{"compound": "Mo3Si", "space_group": "Pm-3n", "system": "V_Mo–N complex, N coordinated by 1 Si and 3 Mo", "method": "r²SCAN", "smallest ħω of the three localized N modes in a rigid host lattice [meV]": 34, "N vibrational energy ħω (middle of three modes, frozen host lattice) [meV]": 59, "highest of the three localised-mode energies of nitrogen (frozen host) [meV]": 62}
{"compound": "pristine (110) face of RuO2", "system": "ordered monolayer of the amine C12H27N (R-NH2 → RNH2*, R = dodecyl), coverage 5.1 molecules nm⁻², 2 per surface cell", "method": "r2SCAN+rVV10 on rev-vdW-DF2 geometries", "remark": "not checked against measurements; r2SCAN+rVV10's magnetism here may be an artefact", "work function of the unfunctionalized surface [eV]": 5.60}
{"compound": "4H-SiC", "system": "Va_Si–B_Si, lowest-energy configuration for each charge state", "method": "DD-r2SCAN", "remark": "the spin is unsure; the pair may not be bound; not checked against measurements", "relaxation volume ΔV_rel of the -2 charge state, Fermi energy at the valence band edge [Å^3]": -3.3, "relaxation volume in charge state -2 with the Fermi level at the conduction band minimum [Å^3]": -4.2, "change in formation energy per unit tensile biaxial strain in the (001) plane for charge state -2 with the Fermi level at the valence band maximum [meV/%]": 139, "lowest slope of formation energy vs. tensile strain among defect orientations, uniaxial stress along [100], charge -2, Fermi level at the valence band maximum [meV/%]": 27, "formation energy change per unit tensile strain under [100] uniaxial stress, highest value over orientations, q = -2, EF at the valence band maximum [meV/%]": 83}
{"compound": "a-GaZnO (Ga:Zn = 1:2)", "system": "O atom (bonded to 1 Ga and 2 Zn; 3.44 Å from the defect) at interstitial H (charge -1; as H on metal; nearest metals Ga at 1.6 Å, Zn at 2.9 Å, Zn at 3.1 Å, Ga at 3.2 Å and Zn at 3.4 Å)", "method": "LAK on r2SCAN geometries", "remark": "such values missed their lab check; a learned potential made the glass; usually not the lowest form at this charge", "electric quadrupole coupling constant C_Q of the O-17 nucleus [MHz]": 4.24}
{"compound": "gaseous Ni(OH)(hfac)", "system": "name: (hexafluoroacetylacetonato)(hydroxo)nickel", "method": "G0W0@ωB97X-D3(BJ)//ωB97X-D3(BJ)", "remark": "not checked against measurements", "ionisation energy of occupied level 25, counted from the highest, degenerate levels grouped [eV]": 16.3, "ionisation energy of occupied level 26, counted from the highest, degenerate levels grouped [eV]": 16.4, "ionisation energy of occupied level 27, counted from the highest, degenerate levels grouped [eV]": 16.5, "ionisation energy of occupied level 28, counted from the highest, degenerate levels grouped [eV]": 16.9, "ionisation energy of occupied level 29, counted from the highest, degenerate levels grouped [eV]": 17.1, "ionisation energy of occupied level 30, counted from the highest, degenerate levels grouped [eV]": 17.2}
{"compound": "additional yttrium atom in the amorphous Ta50C25N25 matrix", "system": "inserted into the largest voids, then relaxed, average over sites", "method": "r²SCAN", "remark": "this method missed its lab check; a learned potential made the glass; single hops understate the barrier to diffusion", "smallest single-jump activation barrier [eV]": 2.60, "E_sol(TS) of the lowest-barrier hop, ref. bulk Y [eV]": 2.53}
{"compound": "RuTi", "space_group": "Pm-3m", "system": "vacancy-mediated Si diffusion, Ti-site substitutional–vacancy pair, vacancy also on the Ti site", "method": "r²SCAN", "remark": "not checked against measurements; an upper bound; activation energies built on it missed their lab check", "3D migration barrier [eV]": 2.71, "highest saddle-point energy for solute jumps, relative to the most stable solute–vacancy pair [eV]": 1.83}
{"compound": "orthorhombic Hf0.5Zr0.5O2(100) film on an amorphous SiO2 substrate", "system": "Si atom (bonded to 4 O at 1.58 to 1.70 Å; 1.0 Å from the defect's centre; 1.0 Å into the amorphous SiO2 from the interface) at an O vacancy with added 2 H (charge +2; 0.7 Å into the amorphous SiO2 from the interface) in a stack", "method": "HSE06 ΔSCF", "remark": "atoms' shifts narrowly missed their lab check; one small model of the interface; the alloy is an ordered stand-in; includes a wider rearrangement of the stack; the frozen core made Si's shifts 12% too large in test molecules", "Si 2p BE shift vs. the same atom without the defect [eV]": 0.72}
{"compound": "reaction CN* → C* + N* on Al/Cu-terminated θ-CuAl2(101)", "method": "rev-vdW-DF2", "remark": "the saddle has no imaginary mode on a rigid slab; the surface itself rearranges", "length of the breaking C-N bond in the transition state [angstrom]": 2.17, "Q_ads^TS (Bader, net) [e]": -3.91, "ΔE_ZPE‡ for the forward reaction [eV]": -0.07}
{"compound": "hydroxylated monoclinic HfO2(001) surface (7.6 bridging OH/nm²)", "system": "C atom (in C4HF6; bonded to 2 F and C) of reacted hexafluorobutadiene (turned into C4HF6 (with H from the slab, on Hf and O)), θ = 0.95 nm⁻²", "method": "HSE06 ΔSCF on r2SCAN+rVV10 geometries", "remark": "its lab check passed, but had no case like this; other products may be lower; less sure, as electrons probably drifted into a level that the hole pulls down", "C 1s BE (vs. E_vac of the adsorbate-free surface, one-point calibration to experiment) [eV]": 295.63}
{"compound": "gas-phase ligand exchange between Nb(CH3)3F2 and Al(CH3)3 to form Nb(CH3)4F and Al(CH3)2F", "method": "ωB97X-D3(BJ)", "molar reaction entropy ΔrS at T = 298 K and p = 1 bar [J/(mol K)]": -10.6, "reaction zero-point energy change ΔE_ZPE [kJ/mol]": 5.2}
{"compound": "single F adatom on clean ZrN(100)", "method": "RPBE", "remark": "the same calculation in r2SCAN+rVV10 missed its lab check on barriers; the program warned about an electronic state", "Ed (hopping, easiest direction) [eV]": 0.671}
{"compound": "polar tetragonal (P4mm) BaTiO3(001) slab between the (001) faces of two short-circuited platinum electrodes", "system": "17 cation planes thick, ending in BaO, fcc Pt strained to fit the film, abrupt single-domain model, with Sr in place of all the outermost cations at its top interface, at the bottom electrode", "method": "RPBE on r2SCAN+rVV10 geometries", "remark": "the same calculation in r2SCAN+rVV10 missed its lab check; includes any change in the interface's bonding", "Φn(P away from electrode) − Φn(P toward electrode) [eV]": -0.42}
{"compound": "alpha-BeO", "system": "Va_Be–F_O, lowest-energy configuration for each charge state", "method": "HSE06", "remark": "the spin is unsure; not checked against measurements", "relaxation volume ΔV_rel of the +1 charge state, Fermi energy at the valence band edge [Å^3]": 2.8, "relaxation volume in charge state +1 with the Fermi level at the conduction band minimum [Å^3]": 10.8, "change in formation energy per unit tensile biaxial strain in the (001) plane for charge state +1 with the Fermi level at the valence band maximum [meV/%]": -19, "lowest slope of formation energy vs. tensile strain among defect orientations, uniaxial stress along [100], charge +1, Fermi level at the valence band maximum [meV/%]": -17, "formation energy change per unit tensile strain under [100] uniaxial stress, highest value over orientations, q = +1, EF at the valence band maximum [meV/%]": 13}
{"compound": "amorphous Ga-Zn oxide (Ga:Zn = 1:1)", "system": "Zn atom (bonded to 4 O; 2.95 Å from the defect) at an O vacancy (charge +2; the missing O was bonded to 3 Ga; nearest metals Ga at 1.8 Å, Ga at 2.2 Å, Ga at 2.5 Å, Zn at 2.9 Å and Zn at 3.8 Å)", "method": "r²SCAN", "remark": "not checked against measurements; a learned potential made the glass; includes a lasting rearrangement of the glass; without the cell's charged background, about 0.2 eV higher per unit of positive charge; with the core hole its sign may differ", "initial-state Zn 1s core-level binding energy shift relative to the Zn average in the defect-free film [eV]": -0.12, "initial-state Zn 1s core-level binding energy shift relative to the same atom in the defect-free structure [eV]": 0.06}
{"compound": "reaction in which HO2⁻ in water oxidizes the silicon–silicon bond of the Si model cluster SiH2(SiH3)-SiH3", "system": "reactants plus 6 explicit H2O, etchant conc. 1 M, multistep oxidative route", "method": "ωB97M-V/SMD//B3LYP-D4", "remark": "this method missed its lab check", "E_elec(RC) rel. to isolated reactants [kJ/mol]": -25.6, "ΔE‡_el (separated reactants → TS1, Si-O bond formation) [kJ/mol]": -28.4, "ΔE_INT with the bond unbroken vs. separated reactants [kJ/mol]": -41.1, "electronic energy of the second transition state relative to the separated reactants (Si-O forms, Si-Si breaks and O-O breaks) [kJ/mol]": 3.6, "E_elec(PC) rel. to isolated reactants [kJ/mol]": -556.1}